Computed values

Sn3Ge3S2Se2Te2 (space group Cm, no. 8) by DFT (PBEsol) (remark: doubtful: differences from other cells or methods may come from unequal k-meshes, smearings or other settings) => maximum zone-centre phonon frequency ω_max of the modelled cell 214.5 1/cm
AlSiP (space group P3m1, no. 156) by hybrid DFT (HSE06) => calculated energy band gap 1.67 eV
SrInSn4 (space group C2/m, no. 12) by DFT (LDA) => density of states N(E) averaged over approximately E_F ± 0.4 eV 0.419 states/eV per atom
CaZn2As2 (space group P-3m1, no. 164) by DFT (PBEsol) (remark: without LO-TO splitting) => maximum zone-center phonon frequency (no LO-TO splitting) 215 1/cm